Calculated properties

Crystal & Space group & Method & Result \\
\hline
Sn$_3$Sr$_2$O$_8$ & P6$_3$mc, No. 186 & DFT-HSE06 & calculated least direct gap 3.75 eV; calculated band gap with spin-orbit coupling 3.65 eV; calculated least direct gap with spin-orbit coupling 3.75 eV \\
ULi$_2$I$_6$ & P-31m, No. 162 & DFT-HSE06 & calculated least direct gap 2.57 eV \\
LaSrON & Pbcm, No. 57 & DFT-HSE06 & calculated least direct gap 2.07 eV; calculated band gap with spin-orbit coupling 2.04 eV \\
Mg$_2$MoO$_7$Se & P2$_1$, No. 4 & DFT-HSE06 & calculated least direct gap 5.36 eV; calculated band gap with spin-orbit coupling 5.33 eV \\